1. Al3InAs3Sb (No. 156), (11-20) slab, 4.2 Å film: HSE06 hybrid DFT surface energy 0.49 J m-2
2. SrSn5 (Immm), (010) surface, 10.4 Å film: DFT-LDA (remark: doubtful: it includes the strain energy of another functional's geometry) surface energy 0.78 J m-2
3. TaAlB (Cmcm), (100) surface, 4.9 Å film: DFT (PBEsol) surface energy 3.00 J m-2
4. SrBa3 (No. 12), (100) slab, 12.2 Å film: HSE06 hybrid DFT (remark: doubtful: it includes the strain energy of another functional's geometry) surface energy 0.29 J m-2